Simulation summary

## monoclinic CoIrPt2CuAl5 in Pm, constrained to the CoIrNi2CuAl5 lattice
GGA-PBEsol results
average nearest-neighbor distance ⟨dNN⟩: 2.468 Å
average distance from the Pt site to its 8 nearest neighbors: 2.562 Å